DFT results

Calculations on a neutral Cu interstitial in Sc2FeS4 in I41/amd (28-atom cell, from the pure elements) with DFT (r2SCAN) (remark: doubtful: it includes the strain energy of another functional's geometry) yield a formation energy of 0.4 eV.

With rVV10, we obtain for a neutral lattice vacancy (Va_I) (site 1 of 2) in monoclinic I in P2/c (32-atom simulation cell, with respect to the elemental phases) a formation energy of 0.7 eV.

Calculations on a neutral Pt-on-Rh antisite in Rh2PtSn in P4/mmm (32-atom cell, from the pure elements) with hybrid DFT (HSE06) (remark: doubtful: it includes the strain energy of another functional's geometry) yield a formation energy of -0.2 eV.

Calculations on a neutral scandium antisite on the gold site (Sc_Au) in rhombohedral Sc4AuZnGa2 in R-3m (32-atom simulation cell, with respect to the elemental phases) with DFT-PBEsol yield a formation energy of 2.0 eV.

Calculations on a neutral zinc antisite on the sodium site (Zn_Na) in hexagonal NaZnP in P6_3/mmc (24-atom simulation cell, with respect to the elemental phases) with optB88-vdW (remark: doubtful: it includes the strain energy of another functional's geometry) yield a formation energy of 2.4 eV.

With OFR2, we obtain for a neutral selenium antisite on the tellurium site (Se_Te) (site 1 of 2) in triclinic Sc6Si2Te3Se in P-1 (36-atom simulation cell, with respect to the elemental phases) (remark: doubtful: it includes the strain energy of another functional's geometry) a formation energy of -0.7 eV.

With BEEF-vdW, we obtain for a neutral iron antisite on the palladium site (Fe_Pd) (next to 4 Fe and 8 Pd) in tetragonal FePd7 in I4/mmm (Fe-rich case, periodic cell with 32 atoms) (remark: doubtful: it includes the strain energy of another functional's geometry) a formation energy of -0.5 eV.

With hybrid DFT (HSE06), we obtain for a neutral vacant tin site (Va_Sn) (site 2 of 2) in orthorhombic SnGe2Si2 in Imm2 (30-atom simulation cell, with respect to the elemental phases) (remark: doubtful: it includes the strain energy of another functional's geometry) a formation energy of 3.1 eV.

With MACE-MPA-0 (machine-learned potential), we obtain for a neutral Ca-on-La antisite in CaLaPt4 in F-43m (24-atom cell, from the pure elements) a formation energy of 0.5 eV.

Calculations on a neutral Rb interstitial in RbCuC2 in P42/mmc (32-atom cell, from the pure elements) with MACE-MPA-0 (machine-learned potential) yield a formation energy of -0.1 eV.

With hybrid DFT (HSE06), we obtain for a neutral nitrogen interstitial (N_i) in monoclinic HfTa5C5 in C2/m (33-atom simulation cell, with respect to the elemental phases) (remark: doubtful: it includes the strain energy of another functional's geometry) a formation energy of -1.4 eV.

With PET-OMat-S (machine-learned potential), we obtain for a neutral vacant iron site (Va_Fe) in tetragonal Hf3Ru4Fe in P4/mmm (32-atom simulation cell, with respect to the elemental phases) a formation energy of 1.9 eV.